Simulation summary

Crystal & Space group & Case & Method & Remark & E_surf [J m-2] \\
\hline
Al3Cu3Ni2 (10-10) surface & P-62m, no. 189 & 16.8 Å thick film & HSEsol & doubtful: it includes the strain energy of another functional's geometry & 2.21 \\
KSrSb & P63/mmc & (10-10) surface, 10.0 Å film & hybrid DFT (HSE06) & doubtful: it includes the strain energy of another functional's geometry & 0.88 \\